| Compound | Case | Method | Remark | Specific resistance added to the clean boundary's [fΩ m²] | Specific resistance [fΩ m²] | Mean electron reflection probability [%] | Landauer conductance per area [×10¹⁵ S/m²] |
|---|---|---|---|---|---|---|---|
| Ru at the [1-10]-tilt Σ11 (113) symmetric grain boundary in fcc Ir | substituting for Ir, 1.17 solute atoms per nm² | PBEsol + Landauer transport | the same calculation in r2SCAN missed its lab check on pure metals' clean boundaries; the solute hardly binds there; the solute's site lies off the boundary plane; may not be converged | 0.007 | 0.286 | 37.0 | 1.293 |
| S-doped Σ5 (310)[001] symmetric tilt grain boundary in bcc Mo | interstitial, 3.19 solute atoms per nm² | LAK + Landauer transport | the same calculation in r2SCAN missed its lab check on pure metals' clean boundaries; the solute changed the boundary's structure; may not be converged | 0.273 | 0.977 | 53.6 | 0.5490 |